DFT results

- tetragonal Pt5Pd3 (P4/mmm, #123): DFT-r2SCAN avg. Bader vol. (Pd) 13.9 Å3, avg. Bader vol. (Pt) 15.9 Å3
- tetragonal ordered Hf1.5Zr0.5Mn (P4/mmm, #123): DFT-r2SCAN ħω_p 3.09 eV, root mean square (RMS) electron velocity on the Fermi surface 3.03 ×10⁵ m/s, ρ0 × λ 16.9 ×10⁻¹⁶ Ω m², lowest plasma frequency ωp 2.34 eV, ωp,max 3.40 eV, best-axis ρλ 13.8 ×10⁻¹⁶ Ω m²
- hexagonal GaCuNb4C2 (P-6m2, #187): DFT-r2SCAN real part of the dielectric constant at a wavelength of 633 nm 2.3, imaginary part of the dielectric constant at a wavelength of 633 nm 16
- Ba2MgFe2B2P4O18 (P1): r²SCAN+U bulk modulus divided by modulus of rigidity 2.03, longitudinal wave velocity 6.31 km s⁻¹, shear wave velocity 3.44 km s⁻¹, average sound velocity 3.84 km s⁻¹, Debye temp. 498 K, amorphous limit of the lattice thermal conductivity 1.4 W m-1 K-1
- C4H2CdN2O2 (C2/c): r²SCAN + SOC SOC-induced valence-band spin splitting 0.00 meV, k-linear spin-splitting coefficient of the valence band 0.00 eV Å, conduction-band spin splitting 0.00 meV, spin-splitting coefficient α for conduction electrons 0.00 eV Å
- monoclinic TaBa2N3 (C2/c, #15): DFT-r2SCAN G-modulus 31.4 GPa, E-modulus 81.3 GPa, negative ratio of transverse to axial strain 0.30, ρ_calc 6.79 g cm⁻³, bulk modulus (K) 65.3 GPa, elastic anisotropy (universal index) 0.69
- monoclinic CaSb3Se6 (P2_1/m, #11): r²SCAN+rVV10 DOS at the Fermi level (SOC included) 0.26 per eV per atom
- orthorhombic Fe3Y2B6 (Cmmm, #65): DFT-r2SCAN ħω_p 2.17 eV, root mean square (RMS) electron velocity on the Fermi surface 2.57 ×10⁵ m/s, ρ0 × λ 28.5 ×10⁻¹⁶ Ω m², lowest plasma frequency ωp 2.02 eV, ωp,max 2.26 eV, best-axis ρλ 27.5 ×10⁻¹⁶ Ω m²